HBr adsorbed on a bare ZrN(100) slab, coverage 0.73 per nm², reacted: split into Br (on Zr) and H (on Zr), 1 Br-H bond opened; rev-vdW-DF2 (remark: the program warned about an electronic state); shortest interfacial Br-Zr bond, adsorbate Br to substrate Zr: 2.65 Å